* NiCoSrP2 in I-4m2, (100) surface plane, 5.7 Å thick: HSEsol total magnetic moment per atom 0.14 μ_B/atom
* Mg6S5Se in C2/m: HISS theoretical maximum gap around the Fermi energy 4.154 eV, theoretical E_gap (HOMO-LUMO) 4.154 eV
* Ga2In3As4Sb in R3m, (11-20) surface plane, 8.5 Å thick: PET-OMat-S (machine-learned potential) surface formation energy 0.37 J/m^2
* Bi2VSbO8 in I-4: r2SCAN meta-GGA mass per unit volume 7.524 g cm⁻³, average nearest-neighbor distance 1.909 Å, cell length a 5.244 Å, c-axis lattice parameter 11.54 Å, V–neighbour distance averaged over the 4 closest atoms 1.732 Å, Sb–neighbour distance averaged over the 4 closest atoms 1.888 Å
* AgCaF3 in R3c: r2SCAN meta-GGA ΔH_f -2.94 eV/atom
* AuKCl2 in P63/mmc, substitutional Te on the Cl site (TeCl), 1/16 substitution: DD-r²SCANH (remark: doubtful) theoretical maximum gap around the Fermi energy 3.338 eV
* PtCoMn6 in P4/mmm, substitutional Ir on the Co site (IrCo), 1/4 substitution: DFT-LDA (remark: doubtful) density of electronic states g(E) within roughly 0.4 eV on either side of the Fermi level 1.499 states/eV per atom, spin polarization near the Fermi level 4.62 %, net spin magnetisation per cell 7.713 μ_B, largest atomic spin magnetic moment 0.882 μ_B
* Ti4AuZn in P4/mmm, Nb substituting for Ti (next to 8 Ti and 4 Zn), 1 in 16: HSE06 hybrid DFT density of electronic states g(E) within roughly 0.4 eV on either side of the Fermi level 0.489 states/eV per atom
* YPdZnGe2 in I-4m2: HSE06 hybrid DFT density of electronic states g(E) within roughly 0.4 eV on either side of the Fermi level 0.178 states/eV per atom
* TaLa2KO6 in R3, neutral Ta-on-La antisite defect (TaLa) (site 2 of 2), 30-atom simulation cell, with respect to the elemental phases: MS1 (remark: doubtful: it includes the strain energy of another functional's geometry) ΔE_f 4.80 eV
* Na2HfI6 in R-3, sheet, 1 layer: GW (G₀W₀@r²SCAN) theoretical band gap 5.14 eV
* MnCuCs2Cl6 in I4/mmm, (100) surface plane, 7.2 Å thick: SevenNet-0 (machine-learned potential) surface formation energy 0.10 J/m^2